formula, space group, method, bulk over shear modulus, longitudinal sound speed [km/s], transverse sound speed [km/s], mean sound speed [km/s], Debye temperature [K], minimum lattice thermal conductivity [W/(m K)]
Fe2MgSr4O6S2, P-4m2, DFT (r2SCAN), 1.72, 6.01, 3.44, 3.82, 450, 1.1